Calculated properties

Ag₂Sc₆CO [Fm3̄m] by r2SCAN -> volume 18 Å³ per atom